First-principles data

| Crystal | Symmetry | Case | Theory | Remark | Substitution energy E_sub [eV] |
|---|---|---|---|---|---|
| CoPtNiAl3 | P4/mmm | Pd substituting for Ni, 1 in 8 | SevenNet-0 (machine-learned potential) | - | -0.43 |
| 1T-titanium(IV) selenide | No. 164 | Mn substituting for Ti (Mn_Ti), substituted fraction x = 1/9 | rVV10 | - | 2.10 |
| cubic Nb (columbium) | No. 229 | Pt at a substitutional site (Pt_Nb), substituted fraction x = 1/32 | SevenNet-l3i5 (machine-learned potential) | - | -1.35 |
| Ba2GeTe2F2 | P-4m2 | Sb substituting for Te, 1 in 8 | r2SCAN+SOC | doubtful: it includes the strain energy of another functional's geometry | 1.32 |